First-principles data

1. cubic boron arsenide (#216), sheared along [001] on (110), cell otherwise free to relax: DFT (r2SCAN) bond distance r_B–As (bond with the largest elongation, shear strain 17.5%) 2.248 Å, bond distance r_B–As (bond with the largest elongation, shear strain 21%) 2.310 Å, bond distance r_B–As (bond with the largest elongation, shear strain 23.6%) 2.383 Å, bond distance r_B–As (bond with the largest elongation, shear strain 24.5%) 2.409 Å, bond distance r_B–As (bond with the largest elongation, shear strain 26.2%) 2.476 Å, bond distance r_B–As (bond with the largest elongation, shear strain 28%) 3.336 Å